First-principles data

Ge at the Mo(110)/α-Al₂O₃(0001) coincidence interface with Al-terminated α-Al₂O₃, most stable site, one solute atom per 0.77 nm², matched at 11:4 surface cells, rotated by 7.1°, Al2O3 strained by 2.4% and -3.9% by DFT (r2SCAN) (remark: an idealized interface, with no sites tried inside the Al2O3) -> shortest Ge-Mo distance from the solute 2.72 Å, shortest Ge-Al distance from the solute 3.02 Å, shortest Ge-O distance from the solute 3.42 Å, Bader charge of the Ge solute -0.75 e, Voronoi volume of the Ge solute 17.8 Å³